First-principles data

Formula; Space group; Case; Method; Remark; Surface energy [J/m2]
LiBa2Fe2N3; C2/c; (111) surface; DFT-r2SCAN; may be polar; 0.6
MgTeO4; P21/c; (001) surface plane; DFT-r2SCAN; -; 1.2
MnVTe3; P-31c; (11-23) surface plane; DFT-r2SCAN; -; 0.3
thortveitite-type In2Si2O7; -; (20-1) surface plane; r²SCAN+rVV10; -; 1.4
orthorhombic MgSiN2; Pna21; (100) surface plane; r²SCAN+rVV10; -; 2.3
TiV5; P-1; (10-1) surface plane; DFT-PBEsol; -; 2.8
LiHoPd6O8; Pm-3; (211) surface plane; r²SCAN+rVV10; -; 1.7
FeCrO3; R-3; (01-12) surface plane; DFT-r2SCAN; -; 1.4
BaGaSi5O2N7; P1; (110) surface; DFT-r2SCAN; may be polar; 2.0
half-Heusler MgCuBi; F-43m; (331) surface; DFT-r2SCAN; -; 0.8
Mn2Pd3; I4/mmm; (107) surface plane; DFT-r2SCAN; -; 1.6
Ba2LaCu2TaO8; P4/mmm; (103) surface plane; DFT-r2SCAN; -; 0.9
AgIn3Sb2Te2; P-4m2; (001) surface plane; r²SCAN+rVV10; -; 0.3
Ti5TaOs4; P4/mmm; (001) surface; DFT-r2SCAN; -; 2.5
Ag3NiF6; P21/c; (111) surface plane; DFT-r2SCAN; -; 0.5
CaW3O9; Cmcm; (110) surface; DFT-r2SCAN; -; 0.9
cubic In2Ge2O7; -; (111) surface plane; DFT-r2SCAN; may be polar; 1.6
Ca2Pt2Ge; Fdd2; (011) surface plane; DFT-r2SCAN; -; 1.0
Ti4As3; I-43d; (100) surface; DFT-r2SCAN; -; 1.3
HgCd2Se2S; Cmc21; (110) surface plane; r²SCAN+rVV10; -; 0.4
Li2SnGeS4; I-42m; (211) surface; DFT-r2SCAN; -; 0.4
paraelectric K2SeO4; -; (010) surface plane; DFT-r2SCAN; -; 0.3
YZrFe4; F-43m; (110) surface plane; DFT-r2SCAN; -; 2.0
MgHgSn2P4; I-4; (001) surface plane; DFT-r2SCAN; may be polar; 0.7
Fe5Ir3; Cmmm; (111) surface plane; DFT-r2SCAN; -; 2.6
MnIn4; Im-3m; (110) surface plane; DFT-r2SCAN; -; 0.8
antifluorite K2O; Fm-3m; (110) surface plane; DFT-r2SCAN; -; 0.3
CdAlSbTe; R3m; (01-18) surface plane; DFT-r2SCAN; -; 0.4
BaTeS3; Pnma; (100) surface; r²SCAN+rVV10; -; 0.4
Ra2GeS4; Pnma; (010) surface plane; r²SCAN+rVV10; -; 0.5
Ba2MgH6; P-3m1; (0001) surface; r²SCAN+rVV10; -; 0.5
NaInO2; R-3m; (10-17) surface plane; DFT-r2SCAN; -; 0.9